DFT results

transition-state theory on r2SCAN+rVV10 run on amorphous SiO2 with Si-bound CH3 groups at an areal density of 4.1 nm⁻², Mo(CO)6 adsorbed, simulation cell cross-section 1.45 nm² (remark: not checked against measurements; one patch of a glass that a learned potential made; the slab may have a lower form) finished: Arrhenius activation energy of molecular desorption (250 °C) = 0.44 eV, log10 of the prefactor of molecular desorption in s⁻¹ (250 °C) = 16.7, log10 of the rate constant of molecular desorption in s⁻¹ (150 °C) = 11.5, log10 of the rate constant of molecular desorption in s⁻¹ (250 °C) = 12.5